β-GaS (P63/mmc), Sb substituting for S, 1 in 16; TM (remark: doubtful); cell spin magnetic moment 0.431 μB; maximum local spin moment 0.105 μB
In₃Al₃PAs₅ (#1), N replacing P, 1 in every 4 substituted; HSE06 (remark: doubtful: it includes the strain energy of another functional's geometry); substitution energy 1.2 eV
TaIr₂Cu (#139), (100) surface plane, 7.9 Å thick film; r²SCAN+SOC; work function Φ 4.8 eV
Ba₄Bi₂S (#12), neutral S-site vacancy, supercell size: 28 atoms; PBEsol+D3(BJ) (remark: doubtful: the moment doesn't fit the electron count, so bands are partly filled on this k-mesh); cell spin magnetic moment 1.574 μB; maximum local spin moment 0.021 μB
Y₅Ge₆ (#65), Ga replacing Ge (9-fold site), Ga doping level: 8.33%; r²SCAN (remark: doubtful: the cells may differ in a second way, such as a distortion that only some of them made, so their differences needn't come from the stated change); unit-cell edge length a 3.986 Å; unit-cell parameter b 29.18 Å; cell length c 4.270 Å; average nearest-neighbor distance at the 9-coordinate dopant site 2.959 Å; volume change per atom 0.945 %
Co₃Cu₅ (#166); PBEsol; K0 188 GPa
PdAu₅InSb (#38); r²SCAN; aggregate compressional wave velocity VP 3.004 km s⁻¹; transverse wave speed cT in a polycrystalline solid 0.916 km s⁻¹; elastic-constant Debye temperature TD 117.4 K
Hf₂MnIr (#225), neutral Hf-site vacancy, 32-atom supercell, referenced to the pure elements; AM05 (remark: doubtful: it includes the strain energy of another functional's geometry); defect formation enthalpy ΔHf 4.7 eV
TaMoSe₄, free-standing 2D crystal; r²SCAN; unit-cell edge length a 3.406 Å; unit-cell parameter b 5.905 Å; height difference Δz between the highest and lowest atoms 3.322 Å
CaAg₄P₂ (#136), (001) surface plane, 8.2 Å thick film; PET-OMat-S (machine-learned potential); specific surface energy 0.6 J/m²
Sr2IrAuIn4 (Amm2), neutral Ir vacancy, 32-atom cell; r²SCAN; average DOS within approximately ±0.4 eV of the Fermi level 0.438 states/eV per atom
Pd₆Te₅S (#155); PET-OMAD-S (machine-learned potential); G_VRH 13.38 GPa; Young's modulus E in the Hill approximation 38.63 GPa; frequency of the highest optical mode at Γ in the computed cell 189.0 cm-1; energy of mixing ΔE_mix (reference states: PdTe and PdS, both in space group P63/mmc) 27.91 meV/atom; isotropic Poisson ratio (VRH) 0.444; aggregate compressional wave velocity VP 3.864 km s⁻¹